First-principles data

Formula	Space group	Case	Method	Result
C18H18Br2N2O2	P-1	-	rVV10	theoretical minimum direct band gap 3.292 eV
CuC2N3	Cmcm	+3.6% [001]/[100] shear strain	HSE06+BSE	optical transition energy (median) 5.224 eV
Pd5Cu	Cmmm	biaxial ε∥ = +0.75%, (001) plane	DFT-PBEsol	theoretical energy gap 0.0 eV
Rb2KAg3Sb2	R-3m	-	DFT-r2SCAN	E_form -0.4 eV per atom